DFT results

PET-OMat-S (machine-learned potential) run on intermetallic AgInSn (F-43m) finished: lowest zone-center optical phonon frequency (negative if imaginary) = 95.32 1/cm
r2SCAN+D3(BJ) run on CClN (Pmmn), P = 4.5 GPa finished: lowest zone-center optical phonon frequency (negative if imaginary) = 99.79 1/cm
PBEsol run on intermetallic La5Sn4 (C2/m) finished: lowest zone-center optical phonon frequency (negative if imaginary) = 33.24 1/cm
PBEsol run on ZnMg3Se2Te2 (Pmm2) finished: lowest zone-center optical phonon frequency (negative if imaginary) = 45.77 1/cm
PET-OMat-S (machine-learned potential) run on Hg6S5Se (P31m) finished: lowest zone-center optical phonon frequency (negative if imaginary) = 25.07 1/cm
PET-OMat-S (machine-learned potential) run on Co2Pd2Cu3 (Imm2) finished: lowest zone-center optical phonon frequency (negative if imaginary) = 65.54 1/cm
EAM (force field) run on intermetallic AgAl7 (Fm-3m) finished: lowest zone-center optical phonon frequency (negative if imaginary) = 85.50 1/cm
PET-OMAD-S (machine-learned potential) run on AlB5N3P3 (Cm) finished: lowest zone-center optical phonon frequency (negative if imaginary) = 185.7 1/cm
MACE-MPA-0 (machine-learned potential) run on Mn2Fe3Ga3 (Pmmm) finished: lowest zone-center optical phonon frequency (negative if imaginary) = 103.5 1/cm
MACE-MPA-0 (machine-learned potential) run on GdIn4 (P21/m) finished: lowest zone-center optical phonon frequency (negative if imaginary) = 32.39 1/cm
WC run on antiperovskite SnBa3O, +3% axial strain in the [001] direction finished: lowest zone-center optical phonon frequency (negative if imaginary) = 39.96 1/cm
PBEsol run on TiK2PoO6 (Fm-3m) finished: lowest zone-center optical phonon frequency (negative if imaginary) = 62.64 1/cm
PET-MAD-S 1.6 (machine-learned potential) run on intermetallic Ir4HgGa3 (P4/mmm) finished: lowest zone-center optical phonon frequency (negative if imaginary) = 65.31 1/cm
PET-OMat-S (machine-learned potential) run on intermetallic Lu4ScTl5 (P4/mmm) (remark: doubtful: it relaxed to a cell whose proportions differ from the given one's by over 8%) finished: lowest zone-center optical phonon frequency (negative if imaginary) = 24.86 1/cm
PBEsol run on intermetallic WCo2Al3 (P4/mmm) finished: lowest zone-center optical phonon frequency (negative if imaginary) = 98.51 1/cm
EAM (force field) run on intermetallic Ni3Cu5 (P4mm) finished: lowest zone-center optical phonon frequency (negative if imaginary) = 130.1 1/cm
PBEsol run on intermetallic PtCu6 (R-3) finished: lowest zone-center optical phonon frequency (negative if imaginary) = 118.8 1/cm
PBEsol run on intermetallic AgCuIn2 (P-6m2) finished: lowest zone-center optical phonon frequency (negative if imaginary) = 53.16 1/cm
PET-OMat-S (machine-learned potential) run on Al6In2As7Sb (P3m1) finished: lowest zone-center optical phonon frequency (negative if imaginary) = 26.22 1/cm
vdW-DF3-opt1 run on zinc molybdenum oxide (ZnMoO4) (I4_1/a) finished: lowest zone-center optical phonon frequency (negative if imaginary) = -72.29 1/cm
PBEsol run on intermetallic SrY4Ag5 (P4/mmm) finished: lowest zone-center optical phonon frequency (negative if imaginary) = 35.42 1/cm
r2SCAN+D4 run on C6H6In2F2O4 (P-1) finished: lowest zone-center optical phonon frequency (negative if imaginary) = 61.37 1/cm, average ε_∞ = 3.077, static refractive index n(0) averaged over directions = 1.754
PBEsol run on intermetallic MgZnGaAl2 (I4mm) finished: lowest zone-center optical phonon frequency (negative if imaginary) = 98.76 1/cm
PET-OMat-S (machine-learned potential) run on intermetallic TiFe3Tl2 (P4/mmm) finished: lowest zone-center optical phonon frequency (negative if imaginary) = 48.62 1/cm